DFT results

HSE06 hybrid DFT predicts that the (010) orthorhombic Ga3Y4Zn surface (Imm2, no. 44) (thickness t = 4.3 Å) has a theoretical band gap of 0.00 eV. r²SCAN+rVV10 gives P substituting for B in Sr2Pt6BSb (R-3m) (1 in 4) a density of states within about 0.4 eV of the Fermi level of 0.385 states/eV per atom. r²SCAN+rVV10 predicts that MgNi2H3 (Cmce) has a theoretical band gap of 0.00 eV. r²SCAN+SOC gives the Ti_Au defect in A15 AuTa3 (Pm-3n, no. 223) (site fraction 1/8) a density of states within about 0.4 eV of the Fermi level of 0.950 states/eV per atom.